Computed values

Formula; Symmetry; Functional; Enthalpy of mixing ΔH_mix from the C2/m end members ScGa2Al3N6 and Y2ScAl3N6 [meV/atom]
YScGaAl3N6; C2, No. 5; r²SCAN+rVV10; 15.73